DFT results

compound	symmetry	system	method	substitution energy [eV]
KHgC2N2I	Cmcm, orthorhombic	In on the Hg site, 1 in 6	DFT-r2SCAN	0.83